amorphous Ta53Ti47 oxide | r2SCAN+rVV10 (remark: a learned potential made the glass) | dens. 6.086 g/cm³ | modulus of elasticity 96.0 GPa | mean number of nearest neighbours around a cation 5.58 | bond length averaged over all bonds 1.942 Å | ΔEf -3.13 eV atom⁻¹
a-Sb0.3Te0.7 | r2SCAN+rVV10 (remark: a learned potential made the glass) | dens. 5.888 g/cm³ | modulus of elasticity 20.9 GPa | mean number of nearest neighbours 2.61 | bond length averaged over all bonds 2.904 Å | ΔEf 0.0226 eV atom⁻¹
a-As30Ge24S20Te26 | r2SCAN+rVV10 (remark: a learned potential made the glass) | dens. 4.559 g/cm³ | modulus of elasticity 22.5 GPa | mean number of nearest neighbours 2.79 | bond length averaged over all bonds 2.489 Å | ΔEf -0.00700 eV atom⁻¹
a-HfO2-SiO2-Y2O3-La2O3 (27.4 mol% SiO2, 10.9 mol% Y2O3 and 3.4 mol% La2O3, balance HfO2) | r2SCAN+rVV10 (remark: a learned potential made the glass) | dens. 6.849 g/cm³ | modulus of elasticity 117 GPa | mean number of nearest neighbours around a cation 5.85 | bond length averaged over all bonds 2.105 Å | ΔEf -3.58 eV atom⁻¹